Within rVV10, HfRuI6 (P-31m, No. 162) is found to have an average volume per atom of 35.7 Å³ per atom.
Within r2SCAN+rVV10, Ge4SeS3 (Pm, No. 6) is found to have an average volume per atom of 21.7 Å³ per atom.
Within DFT (LDA), HfVSi (P4/nmm, No. 129) is found to have a D(E) averaged from about 0.2 eV below to about 0.2 eV above E_F of 0.451 states/eV per atom.
Sr2PdAg (P4/mmm, No. 123) was studied in hybrid DFT (HSE06), where its calculated energy band gap equals 0.00 eV.
In2Ga2S3Se (Cm, No. 8) (+1% biaxial strain in the (100) plane) was studied in r2SCAN+D3(BJ), where its calculated direct band gap equals 1.198 eV.
Within optB86b-vdW+SOC, CoAu3 (P4/mmm, No. 123) (remark: not the ground state) is found to have a D(E) averaged from about 0.2 eV below to about 0.2 eV above E_F of 1.026 states/eV per atom, a maximum spin magnetic moment on a single atom of 1.803 μB and a highest atom-resolved orbital moment m_L in absolute value of 0.080 μB.
SrRhGe3 (I4mm, No. 107) (at 7.5 GPa) was studied in hybrid DFT (HSE06), where its calculated energy band gap equals 0.00 eV.
Within r2SCAN+D3(BJ), BiSbSeTe2 (P2/m) (remark: without LO-TO splitting) is found to have a highest-frequency Γ mode without LO–TO splitting of 172 1/cm.